Calculated properties

We ran TPSS on Pt3TeS3Se2 (Cm, #8) and found that its N(E) within ~0.2 eV of E_F is 0.161 states/eV per atom.

We ran GGA-PBEsol on ZnLiBa4 (P4/mmm, #123) and found that its N(E) within ~0.2 eV of E_F is 1.200 states/eV per atom, its modulus of rigidity (Hill average) is 9.32 GPa, its Young's modulus (Voigt–Reuss–Hill average) is 22.29 GPa, its elastic stiffness c11 is 28.15 GPa, its elastic stiffness c12 is 5.75 GPa and its elastic stiffness c13 is 6.27 GPa.

When Co3Zn (P4/mmm) is calculated with rev-vdW-DF2, the N(E) within ~0.2 eV of E_F is 1.197 states/eV per atom, the ⟨v_F⟩ is 2.494 10⁵ m/s, the spin polarization P close to the Fermi level is -68.03 % and the highest spin magnetic moment among all atomic sites is 1.605 μ_B.

When RhNa2 (Fm-3m, #225) is calculated with SCAN, the N(E) within ~0.2 eV of E_F is 1.251 states/eV per atom, the ⟨v_F⟩ is 1.295 10⁵ m/s, the spin polarization P close to the Fermi level is -91.53 % and the highest spin magnetic moment among all atomic sites is 1.085 μ_B.

When CuAuZn2 (P4/mmm, #123) is calculated with r2SCAN+D3(BJ), the N(E) within ~0.2 eV of E_F is 0.230 states/eV per atom and the ⟨v_F⟩ is 12.82 10⁵ m/s.

When Rh2Ta (Cmmm, #65) is calculated with HSE12, the N(E) within ~0.2 eV of E_F is 0.275 states/eV per atom.

When MoSi2-type AlAu2 (biaxially strained by -1% in the (001) plane) is calculated with SOGGA, the N(E) within ~0.2 eV of E_F is 0.231 states/eV per atom, the ⟨v_F⟩ is 11.57 10⁵ m/s, the energy relative to the unstrained structure is 1.802 meV per atom and the avg. in-plane stress (+ = tension) is -1.704 GPa.

We ran WC on Zr3IrNi2Zn3 (P-62m) and found that its N(E) within ~0.2 eV of E_F is 0.729 states/eV per atom.

In experiments on unstrained FeGe (hexagonal, P6/mmm), the ordered moment is 1.7 μB (for Fe, neutron diffraction). We ran GGA-PBEsol on hexagonal FeGe (P6/mmm, #191) (biaxially strained by +1.5% in the (10-10) plane) and found that its N(E) within ~0.2 eV of E_F is 0.775 states/eV per atom, its spin polarization P close to the Fermi level is -53.82 %, its highest spin magnetic moment among all atomic sites is 1.519 μ_B, its energy relative to the unstrained structure is 5.191 meV per atom and its avg. in-plane stress (+ = tension) is 4.113 GPa.

We ran TPSS on NiSi (P2_13, #198) (in the NiGe lattice) (remark: doubtful: the average over energy may be far from the value at the Fermi level itself, and can even change the other way) and found that its N(E) within ~0.2 eV of E_F is 0.395 states/eV per atom.

We ran HISS on AuTa (P4/nmm, #129) and found that its N(E) within ~0.2 eV of E_F is 0.746 states/eV per atom and its ⟨v_F⟩ is 4.102 10⁵ m/s.

When YZrZn4 (F-43m) is calculated with DFT-LDA, the N(E) within ~0.2 eV of E_F is 1.179 states/eV per atom.

When GeZr3C3Sn (Amm2, #38) is calculated with GGA-PBEsol, the N(E) within ~0.2 eV of E_F is 0.360 states/eV per atom.

When TiTaSi (Cmcm, #63) is calculated with r2SCAN+rVV10, the N(E) within ~0.2 eV of E_F is 0.755 states/eV per atom.

When WOF3 (Cmcm) (+1.6% biaxial strain in the (100) plane) is calculated with r2SCAN+rVV10, the N(E) within ~0.2 eV of E_F is 0.751 states/eV per atom, the energy relative to the unstrained structure is 8.391 meV per atom and the avg. in-plane stress (+ = tension) is 6.617 GPa.

When Al2CuW (P4/mmm, #123) is calculated with HSE, the N(E) within ~0.2 eV of E_F is 0.455 states/eV per atom and the ⟨v_F⟩ is 5.749 10⁵ m/s.